Simulation summary

Ni2NbSn in Fm-3m, (110) surface, no spin by DFT (r2SCAN) -> vacuum work function 4.62 eV
Ni₁₆GaSi₃₁H in Cm, non-spin-polarized by DFT (r2SCAN) -> enthalpy of formation -0.31 eV/atom